* TiHf2NbO8 (P1), neutral Hf vacancy (site 1 of 2), 36-atom cell, from the pure elements: DFT-PBEsol (remark: doubtful) formation enthalpy 6.52 eV
* PbCdBr₂I₂ (No. 12), point defect V_{Pb}×, supercell size: 36 atoms, reference: pure elements: rVV10 (remark: doubtful) formation enthalpy 3.79 eV
* Au₅Ag₃In₆Sn₂ (No. 25), point defect Au_{In}× (site 4 of 4), supercell size: 32 atoms, reference: pure elements: DFT-HSE06 (remark: doubtful: it includes the strain energy of another functional's geometry) formation enthalpy 0.64 eV
* Pd₂ZnIn (No. 225), point defect V_{Pd}×, supercell size: 32 atoms, reference: pure elements: DFT (LDA) (remark: doubtful: it includes the strain energy of another functional's geometry) formation enthalpy 1.21 eV
* Sc₄SbTe₃ (No. 65), point defect Scᵢ×, supercell size: 32 atoms, reference: pure elements: PET-OMat-S (machine-learned potential) formation enthalpy 2.56 eV
* MgAu₄CuAl₂ (No. 166), point defect V_{Mg}×, supercell size: 32 atoms, reference: pure elements: DFT-HSE06 (remark: doubtful: it includes the strain energy of another functional's geometry) formation enthalpy 1.03 eV
* CaPtP (Pmc21), neutral Pt vacancy (site 1 of 2), 24-atom cell, from the pure elements: DFT-HSE06 (remark: doubtful: it includes the strain energy of another functional's geometry) formation enthalpy 2.98 eV
* BaMg₂InGa (No. 107), point defect V_{Mg}×, supercell size: 25 atoms, reference: pure elements: DFT-r2SCAN formation enthalpy 1.56 eV
* Sn₇Ge₂Si₇ (No. 3), point defect V_{Sn}× (site 1 of 5), supercell size: 32 atoms, reference: pure elements: rev-vdW-DF2 (remark: doubtful: it includes the strain energy of another functional's geometry) formation enthalpy 1.47 eV
* PdAu₂Cu₄Sn₅ (No. 156), point defect Sn_{Cu}× (site 1 of 4), supercell size: 36 atoms, reference: pure elements: PET-MAD-S 1.6 (machine-learned potential) formation enthalpy 1.20 eV
* MgAg₃Ga₃ (No. 148), point defect V_{Ag}×, supercell size: 28 atoms, reference: pure elements: DFT-r2SCAN formation enthalpy 0.38 eV
* Hf₂GeSiO₈ (No. 5), point defect V_{O}× (next to 1 Si), supercell size: 24 atoms, reference: pure elements: DFT-PBEsol (remark: doubtful: it relaxed to a cell whose proportions differ from the given one's by over 8%) formation enthalpy 5.96 eV
* Cd₅Hg₂Se₇ (No. 1), point defect Hgᵢ×, supercell size: 28 atoms, reference: pure elements: DFT (LDA) (remark: doubtful: it includes the strain energy of another functional's geometry) formation enthalpy 1.44 eV
* ScRh₆As₄ (No. 187), point defect V_{As}× (9-fold site), supercell size: 33 atoms, reference: pure elements: MS1 (remark: doubtful: it includes the strain energy of another functional's geometry) formation enthalpy 2.77 eV
* HgZn2SSe2 (P3m1), neutral Hg-on-Zn antisite (next to 3 S and 1 Se), 24-atom cell, from the pure elements: DFT (LDA) formation enthalpy 1.00 eV
* TaRu₃ (No. 194), point defect Ta_{Ru}×, supercell size: 24 atoms, chemical potential limit: Ru-rich: DFT-HSE06 (remark: doubtful: it includes the strain energy of another functional's geometry) formation enthalpy 0.29 eV
* Ru₄Zn₂SnGe (No. 123), point defect V_{Zn}× (14-fold site), supercell size: 32 atoms, reference: pure elements: BEEF-vdW (remark: doubtful: it includes the strain energy of another functional's geometry) formation enthalpy 1.74 eV
* Nb₂WAlC₂ (No. 156), point defect V_{Nb}× (site 4 of 4), supercell size: 48 atoms, reference: pure elements: DFT-PBEsol formation enthalpy 4.61 eV
* In₄AlSb₅ (No. 82), point defect V_{Al}×, supercell size: 40 atoms, reference: pure elements: r2SCAN+D3(BJ)-ATM+SOC (remark: doubtful: it includes the strain energy of another functional's geometry) formation enthalpy 2.57 eV
* InB₄P₅ (No. 8), point defect Pᵢ×, supercell size: 30 atoms, reference: pure elements: DFT-PBEsol formation enthalpy 2.90 eV
* Y₃Ru₂Al₉ (No. 71), point defect V_{Y}× (17-fold site), supercell size: 42 atoms, reference: pure elements: BEEF-vdW (remark: doubtful: it includes the strain energy of another functional's geometry) formation enthalpy 4.11 eV
* In₅GaP₄As₂ (No. 156), point defect As_{P}× (site 1 of 4), supercell size: 36 atoms, reference: pure elements: DFT-PBEsol formation enthalpy 0.07 eV
* In3Ga2N5 (Imm2), neutral Ga-on-In antisite (site 1 of 2), 30-atom cell, from the pure elements: DFT-r2SCAN formation enthalpy -0.98 eV
* Sn4GeS4Se (Cm), neutral S vacancy (site 2 of 4), 30-atom cell, from the pure elements: DFT-PBEsol formation enthalpy 1.96 eV
* CaMg2LaAg4 (R-3m), neutral Ag-on-Ca antisite, 32-atom cell, from the pure elements: DFT-PBEsol formation enthalpy 0.86 eV
* Sn₂S₃Te (No. 1), point defect V_{Te}× (site 2 of 2), supercell size: 24 atoms, reference: pure elements: r2SCAN+rVV10 (remark: doubtful: it includes the strain energy of another functional's geometry) formation enthalpy 0.69 eV
* SrIn₄Ga₃ (No. 123), point defect In_{Ga}× (8-fold site), supercell size: 32 atoms, reference: pure elements: PET-OMAD-S (machine-learned potential) formation enthalpy 0.22 eV
* ZnGa₆SnN₈ (No. 6), point defect Gaᵢ×, supercell size: 32 atoms, reference: pure elements: r2SCAN+D3(BJ) formation enthalpy 6.37 eV
* Cd₂HfSnO₆ (No. 146), point defect Liᵢ×, supercell size: 30 atoms, reference: pure elements: SOGGA (remark: doubtful: it includes the strain energy of another functional's geometry) formation enthalpy 0.32 eV
* Y2Sc2In3N7 (C2/m), neutral Y vacancy, 42-atom cell, from the pure elements: SOGGA11 (remark: doubtful: it includes the strain energy of another functional's geometry) formation enthalpy 9.40 eV
* Ti₂VC₂ (No. 12), neutral vanadium-on-Ti antisite defect (4-fold site), supercell size: 30 atoms, reference: pure elements: DFT-PBEsol formation enthalpy 0.39 eV
* La2PdZn4Ga3 (P-4m2), neutral Ga-on-La antisite, 30-atom cell, from the pure elements: r2SCAN+SOC (remark: doubtful: it includes the strain energy of another functional's geometry) formation enthalpy 3.73 eV